Formula  System  Functional  Remark  Result
CH₃CH₂CH₂CH(ads) → CH₃CH₂CH₂C(ads) + H(ads) on tetragonal MoSi₂(110) (Mo/Si termination)  -  rev-vdW-DF2  this method missed its lab check  activation energy from the adsorbed reactant 0.24 eV
F on O's site in amorphous Ga-Zn oxide (Ga:Zn = 1:2)  at an O site originally bonded to Ga at 1.85 Å, Zn at 2.01 Å, Zn at 2.01 Å, Zn at 2.10 Å  HSE06 hybrid DFT  a learned potential made the glass; not checked against measurements; one site in one model; may include the glass's own relaxation  transition level (+1/−1) below E_c 0.02 eV
gaseous GaCl2(iPr-amd)  name: dichloro(N,N'-diisopropylacetamidinato)gallium  B2GP-PLYP-D3(BJ)//ωB97X-D3(BJ)  not checked against measurements  vertical ionisation energy (VIE) 8.39 eV; ionization energy (adiabatic) 8.06 eV; AEA 0.21 eV; anion VDE 2.08 eV
the reaction CH3CH2OH* → CH3CHOH* + H* on Ru(0001) precovered with 1.9 (MeCp) per nm²  1.59 nm² cell  r²SCAN+rVV10//rev-vdW-DF2  the same calculation in rev-vdW-DF2 missed its lab check on clean surfaces' barriers; the clean surface's cell may differ in width  change in transition-state energy from the clean surface, with both energies relative to the gas 0.42 eV
fluorinated monoclinic HfO2(-111), with 18.3 F per nm²  reaction Hf(tfac)2* + 2 F* → Hf vacancy + HfF2(tfac)2(g) (tfac = trifluoroacetylacetonate) at a top Hf atom (originally bonded to 6 F; already out on the surface, 6.3 Å from its lattice site), in a rebuilt form of the surface, 1.31 nm² cell  r²SCAN+rVV10  not checked against measurements; crowded by its periodic images; the surface has many rebuilt forms, and lower ones may exist; the surface is metastable, as it has a lower form  E_des of the etch product 3.80 eV
SiClI₂(ads) → SiClI(ads) + I(ads) on Ti₅Si₃(0001) with mixed Si/Ti termination  -  optB88-vdW//rev-vdW-DF2  the same calculation in rev-vdW-DF2 missed its lab check; the program warned about an electronic state  activation energy from the adsorbed reactant 0.56 eV
CdTe (space group F-43m) doped with 4.5×10²⁰ cm⁻³ Al occupying 3.12% of the Cd sublattice  neutral dopants in a periodic supercell, lattice constants fixed at the undoped r2SCAN+rVV10 values, without SOC  LAK on r²SCAN geometries  the same calculation in HSE06 missed its lab check  theoretical doping-induced band gap change between the host-like band edges -0.023 eV
polar Pca2₁ HfO₂ with cation-site fractions of 9.38% Sc and 9.38% V  σ = 0, Hf₂₆Sc₃V₃O₆₄ SQS (one configuration), homogeneous P reversal through Pbcm, O anions traversing the metal planes  DFT-LDA  not checked against measurements  energy barrier to polarisation reversal, ΔE_b 114.7 meV per formula unit; energy offset of the reversed-polarization state from the starting state, without dopant migration 4.6 meV per formula unit; ferroelectric polarization P_s along c, half of the total reversal 2P_s 75.7 μC/cm2